First-principles data

## BaCaPdAg (space group C2, monoclinic)
r2SCAN+D3(BJ) results
theoretical band gap: 0.00 eV

## PdNi2P(001) surface (space group Cmcm, orthorhombic), thickness t = 13.0 Å
HSE06 results
theoretical band gap: 0.00 eV

## Rb2SrSn2S4 (space group C2/m, monoclinic)
LDA results
theoretical band gap: 0.77 eV

## V3Mo8 (space group C2/m), (100) surface, 4.7 Å film
BEEF-vdW results
theoretical band gap: 0.00 eV

## Ta5NbMo6 (space group Immm), (001) surface, 13.5 Å film
r²SCAN results
theoretical band gap: 0.00 eV

## BaSrPdAg(110) surface (space group F-43m, cubic), thickness t = 13.5 Å
MS1 results
theoretical band gap: 0.00 eV

## MoRh2Zn (space group P4/mmm)
LDA results
theoretical band gap: 0.00 eV

## AgInS2 (silver indium sulfide) (space group Pmn21, orthorhombic), (100)-oriented surface, thickness t = 8.2 Å
r²SCAN results
theoretical band gap: 1.51 eV
measured: bulk AgInS2 (phase not stated): band gap = 1.95 eV

## CuAu3Li16 (space group I4/m, tetragonal)
HSE06 results
theoretical band gap: 0.00 eV

## Au3In2Bi2(001) surface (space group C2/m, monoclinic), thickness t = 5.7 Å
HSE06 results
theoretical band gap: 0.00 eV

## Hf3MnIr2(110) surface (space group P4/mmm, tetragonal), thickness t = 9.2 Å
HSE06 results
theoretical band gap: 0.00 eV

## V3Mo(110) surface (space group Cmcm, orthorhombic), thickness t = 14.6 Å
rev-vdW-DF2 results
theoretical band gap: 0.00 eV

## NiAu2Zn2, (001) surface slab, thickness: approx. 11 Å, indexing: ordered cell, substitution: Li for outermost Zn
LDA results
theoretical band gap: 0.00 eV

## Ir5Al6(001) surface (space group Immm, orthorhombic), thickness t = 12.7 Å
PBEsol results
theoretical band gap: 0.00 eV

## SnSeTe (space group C2/m, monoclinic)
HSE12s+SOC results
theoretical band gap: 0.00 eV

## PtNiGa (space group C2/m)
HSE06 results
theoretical band gap: 0.00 eV